La5Te5S2 (C2/m) was studied in r2SCAN+rVV10, where its formation enthalpy equals -2.04 eV per atom.